Formula  Case  Method  Remark  Electronic reaction energy [eV]  Reaction free energy with each gas at 1 bar (200 °C) [eV]  Reaction free energy with each gas at 1 bar (300 °C) [eV]  Reaction free energy with each gas at 1 bar (400 °C) [eV]
reaction 116/5 Ti5Si3(s) + Ti(CH3CH(CH3)O)4(g) → 87/5 Ti5Si4(s) + 14 TiH2(s) + 12 TiC(s) + 4 TiO(s)  -  r2SCAN+rVV10//rev-vdW-DF2  this method missed its lab check, putting depositions too far uphill  -31.52  -30.03  -29.23  -28.42
reaction Ni(acac)2(g) + 13/11 SiH4(g) → Ni(s) + 13/11 SiH3OC(CH3)(CHC(CH3)(O))(g) + 4/11 CH3C(CH2)OH(g) + 13/11 C2H4(g) + 7/11 CO2(g)  acac: acetylacetonate  r2SCAN+rVV10//rev-vdW-DF2  this method missed its lab check, putting depositions too far uphill  0.41  -0.64  -0.85  -1.07
the reaction Ru(dmpd)2(g) + 7/3 H2O(g) → Ru(s) + 11/6 Hdmpd(g) + 7/6 CO2(g) + 7/3 H2(g)  Hdmpd: 2,4-dimethyl-1,3-pentadiene, dmpd: 2,4-dimethylpentadienyl  r2SCAN+rVV10//rev-vdW-DF2  this method missed its lab check, putting depositions too far uphill  0.31  -1.68  -2.01  -2.34
reaction HfCl4(g) + SiCl4(g) + 4 H2(g) → HfSi(s) + 8 HCl(g)  -  RPBE//rev-vdW-DF2  this method missed its lab check, putting depositions too far uphill  6.73  5.30  5.00  4.70
the reaction 11/8 Mo5Si3(s) + MoF6(g) → 21/8 Mo3Si(s) + 3/2 SiF4(g)  -  rev-vdW-DF2  this method missed its lab check, putting depositions too far uphill  -5.05  -5.32  -5.37  -5.43
reaction Rh(MeCp)(chd)(g) + 12 HCOOH(g) → Rh(s) + C6H6(g) + 18 CO(g) + 21/2 H2(g) + 6 H2O(g)  chd: 1,3-cyclohexadiene  r2SCAN+rVV10//rev-vdW-DF2  this method missed its lab check, putting depositions too far uphill  20.82  2.45  -0.72  -3.89
reaction Co(acac)3(g) + Si2H6(g) → CoSi2(s) + 3 CH3CCH(g) + 6 CO(g) + 15/2 H2(g)  acac: acetylacetonate  rev-vdW-DF2  this method missed its lab check, putting depositions too far uphill  13.14  1.32  -0.78  -2.87
the reaction MoH2Cp2(g) + 2/3 Si3H8(g) → MoSi2(s) + 2 CpH(g) + 8/3 H2(g)  -  r2SCAN+rVV10//rev-vdW-DF2  this method missed its lab check, putting depositions too far uphill  -1.61  -3.33  -3.68  -4.03
reaction Ir(EtCp)(chd)(g) + 4.633 N2H4(g) → Ir(s) + 139/15 HCN(g) + 17/3 H2(g) + 56/15 CH4(g)  chd: 1,3-cyclohexadiene  rev-vdW-DF2  this method missed its lab check, putting depositions too far uphill  6.77  -4.70  -6.62  -8.56
reaction Ni(iPr-dad)2(g) + 2 SiH2I2(g) → NiSi2(s) + 2 iPr-dad(g) + 2 H2(g) + 2 I2(g)  iPr-dad: 1,4-diisopropyl-1,4-diazabutadiene  optB88-vdW//rev-vdW-DF2  this method missed its lab check, putting depositions too far uphill  2.49  0.35  -0.06  -0.47
reaction Pt(CH3)2(cod)(g) + 10 HCOOH(g) → Pt(s) + 20 CO(g) + 19 H2(g)  cod: 1,5-cyclooctadiene  optB88-vdW//rev-vdW-DF2  this method missed its lab check, putting depositions too far uphill  23.71  0.47  -3.37  -7.25
the reaction Cu(dmap)2(g) + 3 AlH(CH3)2(g) → CuAl(s) + 2 Al(CH3)3(g) + 2 Hdmap(g) + 1/2 H2(g)  Hdmap: 1-dimethylamino-2-propanol, dmap: 1-dimethylamino-2-propoxide  r2SCAN+rVV10//rev-vdW-DF2  this method missed its lab check, putting depositions too far uphill  -3.35  -3.40  -3.46  -3.52
reaction CoCp(CO)2(g) + 12 N2O(g) → Co(s) + 7 CO2(g) + 5/2 H2(g) + 12 N2(g)  -  r2SCAN+rVV10//rev-vdW-DF2  this method missed its lab check, putting depositions too far uphill  -29.72  -36.22  -37.38  -38.57
reaction 1/2 [RuCl2(CO)3]2(g) + 5/3 Al(C2H5)3(g) → RuAl(s) + 2/3 AlCl3(g) + 5 C2H4(g) + 3 CO(g) + 5/2 H2(g)  -  RPBE//rev-vdW-DF2  this method missed its lab check, putting depositions too far uphill  3.31  -3.38  -4.58  -5.77
reaction Zr(N(CH3)2)3Cp(g) + 2 SiH4(g) → ZrSi2(s) + 3 CH3NCH2(g) + 5/2 C2H4(g) + 3 H2(g)  -  r2SCAN+rVV10//rev-vdW-DF2  this method missed its lab check, putting depositions too far uphill  4.16  0.13  -0.64  -1.43
reaction 5 MoO2Br2(g) + 18 SiH3N(CH3)2(g) → Mo5Si3(s) + 18 HN(CH3)2(g) + 5 SiBr2(g) + 10 SiO(g) + 18 H2(g)  -  optB88-vdW//rev-vdW-DF2  this method missed its lab check, putting depositions too far uphill  18.23  1.13  -2.41  -5.92